First-principles data

## Ni substitution for Si at the (011) TB in MnP-type NiSi, Γ = 1/0.66 nm⁻² (antisite atoms)
RPBE results
remark: not checked against measurements
min E<sub>seg</sub> vs. substitutional solute in bulk NiSi (E<sub>seg</sub> < 0: segregation favored): 0.09 eV